First-principles data

Calculations on Sillén-type BiBaO2Br with HSE06 yield a calculated band gap of 4.25 eV.
Calculations on ordered CaTe0.25S0.75 (Pm-3m) with r²SCAN yield a calculated band gap of 2.50 eV.
Calculations on InSbO4 (P21/c) (no spin) with r²SCAN yield a calculated band gap of 1.68 eV.
Calculations on FeRe2O8 (iron(II) perrhenate) (C2/m) with r²SCAN yield a calculated band gap of 0.00 eV.